formula & symmetry & method & result \\
\hline
triclinic C5H9CdClN2S3 & No. 2 & r2SCAN+rVV10 & nearest-neighbour H–C distance 1.09 Å; nearest-neighbour N–C distance 1.17 Å; nearest-neighbour C–S distance 1.63 Å; nearest-neighbour N–Cd distance 2.28 Å; nearest-neighbour H–Cl distance 2.56 Å \\
monoclinic Pb7V4O8F18 & No. 14 & r²SCAN & nearest-neighbour V–O distance 1.62 Å; nearest-neighbour V–F distance 1.82 Å; nearest-neighbour Pb–F distance 2.33 Å \\
monoclinic Rb3ThPu2S6 (rubidium thorium plutonium sulfide) & No. 12 & r2SCAN+rVV10 & nearest-neighbour Th–S distance 2.81 Å; nearest-neighbour Pu–S distance 2.86 Å; nearest-neighbour Rb–S distance 3.32 Å \\
tetragonal Ta5Ru intermetallic & No. 123 & r²SCAN & nearest-neighbour Ta–Ru distance 2.77 Å; closest Ta–Ta contact distance 2.84 Å \\
tetragonal Ca2Pd5Sb2 (calcium palladium antimonide) & No. 123 & r²SCAN & nearest-neighbour Pd–Sb distance 2.58 Å; nearest-neighbour Ca–Pd distance 2.89 Å; closest Pd–Pd contact distance 2.89 Å \\
triclinic AgAl6 intermetallic & No. 2 & r²SCAN & closest Al–Al contact distance 2.79 Å; nearest-neighbour Ag–Al distance 2.80 Å \\
orthorhombic Sr5YIn6 intermetallic & No. 71 & r²SCAN & nearest-neighbour Y–In distance 3.22 Å; closest In–In contact distance 3.25 Å; nearest-neighbour Sr–In distance 3.37 Å \\
cubic Ba2ZnSn intermetallic & No. 225 & r²SCAN & nearest-neighbour Ba–Sn distance 3.63 Å; nearest-neighbour Ba–Zn distance 3.63 Å \\
tetragonal YCuGa3 intermetallic & No. 119 & r²SCAN & closest Ga–Ga contact distance 2.43 Å; nearest-neighbour Cu–Ga distance 2.49 Å; nearest-neighbour Y–Ga distance 3.11 Å \\
monoclinic KCa2NpBr8 (potassium calcium neptunium bromide) & No. 10 & r2SCAN+rVV10 & nearest-neighbour Ca–Br distance 2.84 Å; nearest-neighbour Np–Br distance 2.87 Å; nearest-neighbour K–Br distance 3.12 Å \\
Na4PdGeO6 & C2 & r²SCAN & nearest-neighbour Ge–O distance 1.94 Å; nearest-neighbour Pd–O distance 2.04 Å; nearest-neighbour Na–O distance 2.24 Å \\
monoclinic C4H8CuN2O4 & No. 14 & r2SCAN+rVV10 & nearest-neighbour N–H distance 1.02 Å; nearest-neighbour H–C distance 1.09 Å; nearest-neighbour C–O distance 1.24 Å; nearest-neighbour Cu–O distance 1.94 Å \\
monoclinic CaLa5Y6 intermetallic & No. 12 & r²SCAN & closest La–La contact distance 3.59 Å; nearest-neighbour La–Y distance 3.65 Å; closest Y–Y contact distance 3.67 Å; nearest-neighbour Ca–La distance 3.71 Å \\
orthorhombic V3AuN (vanadium gold nitride) & No. 74 & r²SCAN & nearest-neighbour V–N distance 1.94 Å; nearest-neighbour V–Au distance 2.75 Å \\
monoclinic SrPt2Al3 intermetallic & No. 12 & r²SCAN & nearest-neighbour Pt–Al distance 2.41 Å; nearest-neighbour Sr–Pt distance 3.21 Å \\
triclinic MgCrV(PO4)2F2 & No. 2 & r2SCAN+U & nearest-neighbour P–O distance 1.51 Å; nearest-neighbour Cr–F distance 1.96 Å; nearest-neighbour V–O distance 1.96 Å; nearest-neighbour Mg–O distance 2.02 Å \\